First-principles data

We ran DFT (LDA) on MnSbO4 (space group I4_1md) and found that its D_calc is 6.49 g/cm3 and its density of states at the Fermi level is 0.31 per eV per atom. We ran r2SCAN+rVV10 on Cs2HgZnF6 (space group P-6m2) and found that its D_calc is 6.08 g/cm3, its energy above the lowest-energy combination of other phases is 22 meV/atom and its cohesive energy of the solid is 3.46 eV/atom. When Pa3P4 (space group I-43d) is calculated with DFT (r2SCAN), the D_calc is 9.52 g/cm3, the energy above the lowest-energy combination of other phases is -27 meV/atom, the cohesive energy of the solid is 6.03 eV/atom and the density of states at the Fermi level is 1.37 per eV per atom. When K2Mn3S4 (orthorhombic) is measured, the density is 2.85 g/cm³ (single crystal, pycnometry). We ran DFT (r2SCAN) on K2Mn3S4 (space group C222) and found that its D_calc is 2.95 g/cm3, its energy above the lowest-energy combination of other phases is 14 meV/atom and its cohesive energy of the solid is 3.87 eV/atom. When VO(AsO4) (space group P4/n) is calculated with DFT (PBE), the D_calc is 3.31 g/cm3, the energy above the lowest-energy combination of other phases is 5 meV/atom and the cohesive energy of the solid is 5.12 eV/atom. When MnSe (Fm-3m) is measured, the density is 5.45 g/cm³ and the cohesive energy is 697.9 kJ/mol (α, 0 K, mass spectrometry). When α-MnSe is calculated with DFT (r2SCAN), the D_calc is 5.58 g/cm3, the energy above the lowest-energy combination of other phases is 40 meV/atom and the cohesive energy of the solid is 3.78 eV/atom. When SrBi2O6 (space group P-31m) is calculated with r2SCAN+rVV10, the D_calc is 7.03 g/cm3, the energy above the lowest-energy combination of other phases is 34 meV/atom and the cohesive energy of the solid is 4.23 eV/atom. When Na2PdO2 (orthorhombic) is measured, the density is 4.6 g/cm³ (X-ray density, X-ray diffraction). When Na2PdO2 (space group Immm) is calculated with r2SCAN+rVV10, the D_calc is 4.62 g/cm3, the energy above the lowest-energy combination of other phases is -60 meV/atom and the cohesive energy of the solid is 3.73 eV/atom. We ran DFT (r2SCAN) on LiYCoH5 (space group P4/nmm) and found that its D_calc is 3.48 g/cm3 and its cohesive energy of the solid is 3.19 eV/atom. When VRe3 (space group Ama2) (no spin) is calculated with DFT (PBE), the D_calc is 17.20 g/cm3, the cohesive energy of the solid is 7.34 eV/atom and the density of states at the Fermi level is 0.97 per eV per atom. We ran DFT (r2SCAN) on Co6H (space group C2/m) and found that its D_calc is 8.72 g/cm3, its cohesive energy of the solid is 4.33 eV/atom and its density of states at the Fermi level is 0.615 per eV per atom. As measured, Zn(OH)2 (P-3m1) has a density of 4 g/cm³ (CdI2 type (C6), high-pressure form, powder, synthesised above 120 kbar at 400 C). We ran r2SCAN+rVV10 on Zn(OH)2 (space group P-3m1) and found that its D_calc is 4.18 g/cm3, its energy above the lowest-energy combination of other phases is 17 meV/atom and its cohesive energy of the solid is 3.70 eV/atom. We ran r2SCAN+U on NiMn3O5 (space group Cmcm) and found that its D_calc is 5.54 g/cm3 and its energy above the lowest-energy combination of other phases is 104 meV/atom. When TcCl3 (space group C2/m) is calculated with r2SCAN+rVV10, the D_calc is 3.98 g/cm3, the energy above the lowest-energy combination of other phases is 18 meV/atom and the cohesive energy of the solid is 3.61 eV/atom. When Mn6Pt9Ga4 (space group P-4m2) is calculated with DFT (r2SCAN), the D_calc is 13.62 g/cm3, the energy above the lowest-energy combination of other phases is 45 meV/atom, the cohesive energy of the solid is 4.99 eV/atom and the density of states at the Fermi level is 0.21 per eV per atom. We ran r2SCAN+rVV10 on Na2PtS2 (space group Cmc2_1) and found that its D_calc is 5.16 g/cm3, its energy above the lowest-energy combination of other phases is -42 meV/atom and its cohesive energy of the solid is 3.92 eV/atom. When RbSrHgBi (space group F-43m) is calculated with DFT (r2SCAN), the D_calc is 6.64 g/cm3, the energy above the lowest-energy combination of other phases is 46 meV/atom and the cohesive energy of the solid is 1.98 eV/atom. We ran DFT (r2SCAN) on B2C (space group P4/mmm) and found that its D_calc is 1.83 g/cm3, its energy above the lowest-energy combination of other phases is 259 meV/atom and its cohesive energy of the solid is 6.51 eV/atom. When LiCo2Sn (space group Fm-3m) is calculated with DFT (r2SCAN), the D_calc is 7.46 g/cm3 and the cohesive energy of the solid is 3.37 eV/atom. We ran r2SCAN+rVV10 on MnCrO4 (space group C2/m) and found that its D_calc is 4.57 g/cm3, its energy above the lowest-energy combination of other phases is 174 meV/atom, its cohesive energy of the solid is 5.09 eV/atom and its density of states at the Fermi level is 0.37 per eV per atom. Measurements on CoI2 (β) find a density of 5.45 g/cm³ (298 K). When CoI2 (space group C2) is calculated with r2SCAN+U, the D_calc is 2.54 g/cm3. We ran DFT (PBE) on BaPbV2O6 (space group Fm-3m) and found that its D_calc is 7.45 g/cm3, its energy above the lowest-energy combination of other phases is 153 meV/atom, its cohesive energy of the solid is 5.69 eV/atom and its density of states at the Fermi level is 0.34 per eV per atom. We ran DFT (PBE) on MgAg2Sn (space group I4/mmm) and found that its D_calc is 7.39 g/cm3, its cohesive energy of the solid is 2.54 eV/atom and its density of states at the Fermi level is 0.38 per eV per atom. When LuScN2 (space group P4/mmm) is calculated with r2SCAN+rVV10, the D_calc is 8.39 g/cm3 and the cohesive energy of the solid is 6.77 eV/atom. We ran DFT (PBE) on SrYb2F6 (space group P-3m1) and found that its D_calc is 6.49 g/cm3, its energy above the lowest-energy combination of other phases is 4 meV/atom, its cohesive energy of the solid is 5.07 eV/atom and its density of states at the Fermi level is 0.47 per eV per atom. When VCrGeC (space group P6_3mc) is calculated with DFT (r2SCAN), the D_calc is 6.56 g/cm3, the energy above the lowest-energy combination of other phases is 26 meV/atom, the cohesive energy of the solid is 5.20 eV/atom and the density of states at the Fermi level is 0.53 per eV per atom. When Pr2NiMnO6 (space group P21/c) is calculated with r2SCAN+U, the D_calc is 7.06 g/cm3. We ran r2SCAN+rVV10 on Li2Mn3Zn2As4 (space group I-42m) and found that its D_calc is 4.94 g/cm3, its energy above the lowest-energy combination of other phases is 30 meV/atom and its cohesive energy of the solid is 3.15 eV/atom. When MnVO3(SO4) (space group P1) is calculated with r2SCAN+U+rVV10, the D_calc is 3.31 g/cm3 and the energy above the lowest-energy combination of other phases is 27 meV/atom. Measurements on USi (Pnma) find a density of 10.4 g/cm³ (orthorhombic, theoretical density). When USi (space group Pnma) is calculated with DFT (r2SCAN), the D_calc is 10.03 g/cm3, the cohesive energy of the solid is 5.43 eV/atom and the density of states at the Fermi level is 1.42 per eV per atom. We ran DFT (PBE) on RbAuO (space group I4/mmm) and found that its D_calc is 6.51 g/cm3, its energy above the lowest-energy combination of other phases is -76 meV/atom and its cohesive energy of the solid is 3.16 eV/atom. When Tl3La2Br12Cl3 (space group R32) is calculated with r2SCAN+rVV10, the D_calc is 2.70 g/cm3 and the cohesive energy of the solid is 3.12 eV/atom.